S in the asymmetric 52.2° Σ75 (3 -4 0)/(2 -11 10) boundary of a bcc Mo bicrystal, lowest-energy configuration from the search, coverage 2.69 nm⁻² / LAK + Landauer transport (remark: the same calculation in r2SCAN missed its lab check on pure metals' clean boundaries) / specific resistance added to the clean boundary's: 0.166 fΩ m² / specific resistance: 1.16 fΩ m² / mean electron reflection probability (incident from the (3 -4 0) grain): 57.3 % / mean electron reflection probability (incident from the (2 -11 10) grain): 56.6 % / Landauer conductance per area: 0.4890 ×10¹⁵ S/m²